DFT results

Formula & Space group & Theory & Frequency of the strongest IR mode [1/cm] & Integrated intensity of the strongest infrared absorption band [km/mol] & ΣI_IR [km/mol] & Wavenumber of the highest-lying longitudinal polar phonon [1/cm] \\
\hline
MgCo2(PO4)2 & P21/c, no. 14 & r2SCAN+U and HSE06 & 1064 & 1787 & 8372 & 1179 \\